Calculated properties

Task: estimate the r²SCAN result for ZrCuAl in #44.
Answer: Im ε_inter at ħω = 3 eV 11 and Im ε_inter at ħω = 5 eV 12

Q: What does r²SCAN give for SrAuSi₂ in #11?
A: The Im ε_inter at ħω = 3 eV is 15 and the Im ε_inter at ħω = 5 eV is 6.6.